At the HSE06 hybrid DFT level, N replacing O near the interface of an amorphous SiO2 layer on amorphous InGaZnO4 (z = 0.8 Å into a-InGaZnO4 (z = 0 at interface 1), bonding neighbors: 1 Ga, 1 In, 1 Si) (remark: one site in one model) shows a total spin moment in charge state -1 of 0.00 Bohr magnetons, a shortest interatomic distance from the N atom to a bonded neighbour, Si, charge state -1 of 1.691 angstrom and a q_IAO(N), charge state -1 of -1.08 e.
At the DFT (PBEsol) level, Fe migration by the interstitial mechanism in cubic Y2O3 (Ia-3) (path: the lowest for long-range travel, charge 0) (remark: a rival form or path lies close; the supercell may bias an open shell's anisotropy; not checked against measurements) shows a ΔP_min, lowest principal value of the transition-state elastic dipole tensor less the orientational average of the ground-state one (P > 0 for expansion) of -4.1 eV, a ΔP2 (ΔP1 ≤ ΔP2 ≤ ΔP3), principal values of the saddle-point elastic dipole minus the orientation-averaged ground-state dipole, positive = expansive of 4.4 eV and a highest principal value of the activation elastic dipole tensor (saddle point minus orientation-averaged ground state, positive for expansion) of 6.1 eV.
According to r2SCAN meta-GGA, the V_Ti–C complex in Co1 Ti1 (Pm-3m) (C next to 2 Co and 4 Ti, one Co atom moved from its own site to a site of Ti, including the vacancy's formation, C taken from diamond, removed Ti referred to the pure element) (remark: not checked against measurements; run without spin, though r2SCAN and PBEsol would make the crystal ferromagnetic; the whole cell distorts, so it may depend much on the cell's size; the whole cell distorts around the lone vacancy, so it may depend much on the cell's size; a site further from the vacancy may bind it more) has a heat of solution without zero-point correction of 0.00 eV.
At the rev-vdW-DF2 level, an ordered monolayer of the alcohol C4H10O (R-OH → RO* + ½ H2, R = butyl) on adsorbate-free Al(111) surface (molecular coverage 4.15 nm⁻², 2 per periodic cell) (remark: this kind of calculation missed its lab check; such tilts were far too large) shows a mean chain tilt from the substrate normal of 36 °.
At the DD-PBE0 on HSE06 geometries level, the complex formed by calcium on the hafnium site and nitrogen on the oxygen site (Ca_Hf–N_O) in baddeleyite-type hafnium oxide (charge 0, spin 1/2, on the O site with 3 Hf at a mean 2.08 Å, about C1 symmetry, nucleus: O with 3 Hf at 2.05 to 2.12 Å, 2.53 Å from the atom with the most spin) shows an a_iso(¹⁷O) of -7.19 MHz, an anisotropic ¹⁷O hyperfine coupling constant b (A∥ = a + 2b) of -5.31 MHz, a ¹⁷O quadrupolar coupling constant CQ of -0.93 MHz and a ∫(ρ↑ − ρ↓) dV over the atom's Voronoi cell of 0.029 electrons.
At the PBEsol ΔSCF on r2SCAN+rVV10 geometries level, a C atom (bonded to 2 C and N, and to W of the surface; C-C 1.42 to 1.46 Å, C-N 1.44 Å, C-surface W 2.43 Å) of intact adsorbed benzotriazole on bare W(110) slab (adsorbed at a surface density of 0.88 × 10¹⁴ per cm²) (remark: not checked against measurements) shows a core-level C 1s binding-energy shift (relative to C bonded to N and 2 C in gaseous benzotriazole, 1.36, 1.39 and 1.41 Å from its heavy neighbours, after adding the adsorbate-free surface's work function) of -1.04 eV.
At the PBEsol (partly with r2SCAN force constants) + T-matrix level, iron on the indium site (Fe_In) in indium gallium zinc oxide (R3m) (ordered structure, charge state +1, 4 unpaired electrons) (remark: not checked against measurements; the defect's scattering is probably a little low; a charged defect's resonance can depend on the cell's size; leaves out scattering by the defect's spin or reorientation; the change in the bonds probably reaches beyond the atoms calculated; the real, disordered material conducts heat much less well) shows a lowest-lying phonon scattering resonance frequency, phase-shift derived, sharp or broad of 2.1 THz.
At the r2SCAN ΔSCF on r2SCAN+rVV10 geometries level, a C atom (bonded to 3 H and Si; one of 2 alike) of intact adsorbed SiMe2(NMe2)2 on bare Pt(111) slab (adsorbed at a surface density of 0.94 × 10¹⁴ per cm²) (remark: its lab check passed, but had no case like this) shows an EB(C 1s) (EF = 0, calibrated to one experimental line) of 284.19 eV.
According to r2SCAN+rVV10//rev-vdW-DF2, Al(CH3)2 adsorbed on the mixed aluminum/scandium-terminated (111) face of Al3Sc already covered with 4.3 N(CH3)2 species per square nanometer (simulation cell of 1.16 nm² in the surface plane) (remark: the same calculation in rev-vdW-DF2 missed its lab check on clean surfaces) has a formation energy referenced to solid Al and gas-phase CH4 and H2 of 0.40 eV and a weakening of adsorption relative to the clean surface (positive if weaker) of 0.07 eV.
At the PBE0-D3(BJ) on r2SCAN+rVV10 geometries level, one triplet O2 molecule in Al2O3 (amorphous) (remark: not checked against measurements; a learned potential made the glass; the search can miss sites where the gas takes an electron or reacts) shows a ΔE_sol (free gas → lowest-energy site, negative if exothermic, median over 5 cells) of 0.72 eV.
At the DD-RSH-CAM level, the silicon interstitial (Si_i) in luzonite Ga0.75Al0.25As (P-43m) (alloy with ordered site occupancies) (remark: a lower state may be missing; this method missed its lab check) shows a (0/+2) CTL above the VBM of 1.05 eV and a (0/+2) CTL below the CBM of 0.84 eV.
According to RPBE//rev-vdW-DF2, the reaction Ir(C2H4)2(Cp)* → Ir(C2H4)2* + (Cp)* on Ir(211) precovered with 5.5 H per nm² (simulation cell of 1.82 nm² in the surface plane) (remark: the barrier may be far too high, as the path may not begin at the reactant's lowest pose; the clean surface was searched harder than the layer) has a transition-state energy relative to that on the clean surface, both referenced to the gas phase of 3.67 eV.
According to PBEsol + harmonic transition-state theory on rescaled r2SCAN geometries and vibrations, O migration by the interstitial mechanism in Ta5N6 (P63/mcm) (in the fastest direction, along [001], under 1 bar each of H2O and H2, as if the solution stayed dilute and no compound formed) (remark: not checked against measurements; the real crystal is probably full of vacancies, unlike this ideal one; a lower path may have been missed) has a log10 permeability in atoms/(m·s) at 100 °C of -49.4, a log10 permeability in atoms/(m·s) at 400 °C of -18.3 and a log10 permeability in atoms/(m·s) at 800 °C of -3.7.
At the LAK on r2SCAN geometries level, a Zn atom (bonded to 4 O; 3.20 Å from the defect) at interstitial H (charge +1; as a hydroxyl; nearest metals Zn at 2.5 Å, In at 2.6 Å, In at 2.7 Å, In at 3.1 Å and Zn at 3.1 Å) in a-In-Zn-O (cation ratio In:Zn = 2:1) (remark: such values missed their lab check; a learned potential made the glass; includes a lasting rearrangement of the glass) shows a nuclear quadrupole coupling constant C_Q of ⁶⁷Zn of -22.6 MHz.
According to HSE06 on r2SCAN+rVV10 geometries, antipolar orthorhombic Pbca HfO2 with a titanium cation fraction of 12.5% (epitaxial constraint: polar phase (001), biaxial strain -2%, orientation of lowest energy for this phase, 1 SQS, Hf28Ti4O64) (remark: not checked against measurements) has an energy of the highest filled state with respect to the polar Pca2_1 film's, with the anions as the alignment reference of -0.17 eV and an E_CBM − E_CBM(polar Pca21 film), aligned at the anions of -0.18 eV.
At the r2SCAN meta-GGA level, a Zn atom (bonded to 4 O at 1.94 to 2.06 Å) in a-Ga-Zn-O (cation ratio Ga:Zn = 1:5) (quenched sample no. 7, free of defects) (remark: such values missed their lab check; a learned potential made the glass) shows a nuclear quadrupole coupling constant C_Q of ⁶⁷Zn of -15.0 MHz and a quadrupolar asymmetry parameter ηQ of 0.75.